[r2SCAN+rVV10//rev-vdW-DF2] surface reaction ZrBr4* + AlI3* → AlBrI3* + ZrBr3* on Al-terminated D0_23-ZrAl3(110) (remark: this method puts whole depositions too far uphill): reaction energy (each species adsorbed separately) = 1.61 eV
[RPBE//rev-vdW-DF2] the reaction CHCCCHCCO* → CHCCCHC* + CO* on Ir(100) (remark: not checked against measurements): reaction energy (each species adsorbed separately) = -0.51 eV
[rev-vdW-DF2] elementary step H2O* + Cl* ⟶ HCl* + OH* on Cl-precovered Rh(211) at 5.6 Cl per nm², 1.07 nm² cell (remark: not checked against measurements): reaction energy (each species adsorbed separately) = 0.98 eV
[r2SCAN+rVV10] clean hexagonal La2O3(0001), etch step *OH + *OH → *O + H2O(g) (H2O forming from OH and a neighbouring OH; once the site has reacted with 2 HCl), 1.20 nm² cell (remark: not checked against measurements; other bonds change too; the initial surface may have a lower form): reaction energy (to the separated products) = 1.43 eV, reaction energy (to the adsorbed products, before desorption) = 0.69 eV